{"compound": "AlMe2Cl adsorbed on bare α-MoO3(010)", "system": "coverage 0.77 per nm², intact", "method": "rev-vdW-DF2//r2SCAN+rVV10", "remark": "not checked against measurements; the gap nearly closes, so it's sensitive to the cell and method; counts from the monomer, though the vapour can be largely dimers; at best metastable, as a reacted form is lower in r2SCAN+rVV10", "adsorption energy (negative if bound) [eV]": -0.78}
{"compound": "layered hexagonal AlN co-doped with 4.17 cat% Li and 8.33 cat% Ti, held flat", "system": "stress-free, one quasi-random Al42Ti4Li2N48 cell", "method": "r2SCAN+rVV10", "remark": "not checked against measurements", "energy relative to the wurtzite phase [meV per formula unit]": 137.5}
{"compound": "gas-phase ion-pair dissociation e⁻ + OsOF → OsF⁺ + O⁻ + e⁻", "method": "B2GP-PLYP-D3(BJ)//ωB97X-D3(BJ)", "remark": "not checked against measurements", "thermochemical threshold energy at 0 K [eV]": 13.74}
{"compound": "low-density a-InGaZnO4 model with ρ = 5.53 g·cm⁻³", "system": "metal with a share of the trapped electrons at an O vacancy holding one H (charge -1; with two electrons trapped on metals)", "method": "HSE06 ΔSCF on r2SCAN geometries", "remark": "not checked against measurements; a learned potential made the glass; without the cell's charged background, about 0.2 eV higher per unit of positive charge; some sites may ionize in a larger cell; some sites aren't minima in HSE06; some sites include a lasting rearrangement of the glass; most sites are probably less stable than at charge +1", "core-level In 3d binding-energy shift (relative to its element's mean in the defect-free film, mean over 26 sites where that is In) [eV]": -0.45, "core-level In 3d binding-energy shift (relative to its element's mean in the defect-free film, lowest of 26 sites where that is In) [eV]": -1.35, "core-level In 3d binding-energy shift (relative to its element's mean in the defect-free film, highest of 26 sites where that is In) [eV]": 0.07, "core-level In 3d binding-energy shift (relative to its element's mean in the defect-free film, mean over the 10 sites where it's bonded to 3 O) [eV]": -0.41, "core-level In 3d binding-energy shift (relative to its element's mean in the defect-free film, mean over the 11 sites where it's bonded to 4 O) [eV]": -0.50, "core-level Zn 2p binding-energy shift (relative to its element's mean in the defect-free film, mean over 10 sites where that is Zn) [eV]": 0.01}